Calculated properties

- rutile GeO2 (P42/mnm), (101) surface, 4.8 Å film: LDA (remark: doubtful: it includes the strain energy of another functional's geometry) surface energy 1.30 J/m2
- InGa2Al3N6 (Pm): r2SCAN lattice constant a 5.537 Å, lattice constant b 3.188 Å, lattice constant c 7.829 Å
- BaSrO2(110) (P4/mmm), film thickness 10.7 Å: PW91 ionization energy 3.06 eV
- WMoC2 (Pmm2), B(C) defect (next to 4 Mo and 2 W), with 6.25% boron: PBEsol density of states within about 0.4 eV of the Fermi level 0.241 states/eV per atom
- TaWCo4 (P-6m2): WC (remark: doubtful: it includes the strain energy of another functional's geometry) formation energy -0.15 eV/atom
- NiAs-type nickel bismuthide(10-10), film thickness 10.7 Å: LDA (remark: doubtful: it includes the strain energy of another functional's geometry) surface energy 1.08 J/m2
- ZnGaAl (R-3m): PET-OMAD-S (machine-learned potential) volume 17.6 Å³/atom
- TiSiC2(11-20) (P3m1), film thickness 6.5 Å: PBE (remark: doubtful: it includes the strain energy of another functional's geometry) surface energy 1.89 J/m2